Calculated properties

- Au3CoTi8 (P4/mmm): DFT (r2SCAN) number of interstitial electrons per formula unit 0.69